crystal & case & theory & remark & result \\
\hline
CH$_{3}$CH$_{2}$OH* → CH$_{2}$CH$_{2}$OH* + H* on Rh(111) with 1.3 hfac ligands per nm² preadsorbed & 1.57 nm² cell, hfac: hexafluoroacetylacetonate & harmonic transition-state theory on RPBE//rev-vdW-DF2 & any barrier to entering the layer is left out & log10 of the probability of reaction per impinging gas molecule at 300 °C, provided the layer does not block it -10.6 \\
regular C-C bond with added NH near the interface of SiO2 on the polar faces of 4H-SiC (model 4) & 1.1 Å into the 4H-SiC from interface 1, the Si face, (0001), of 4H-SiC against SiO2 & DFT-r2SCAN & one site in one model; the defect moves or rebonds away from this site; a lower structure may be missing; not checked against measurements & energy released on binding a free NH radical (positive if bound), charge +2 throughout 3.78 eV \\